TiRuCoCu (Pmmm) / LDA / electronic density of states near the Fermi level (within about 0.2 eV) 0.957 states/eV per atom / ⟨vF⟩ 2.821 10⁵ m/s / spin polarization near the Fermi level -27.77 % / max. atomic spin moment ms 0.949 Bohr magnetons / magnetocrystalline anisotropy per atom (positive favours an easy axis over an easy plane) 0.005 meV atom⁻¹ / magnetocrystalline anisotropy energy per unit volume (positive values favor an easy axis) 0.063 MJ/m³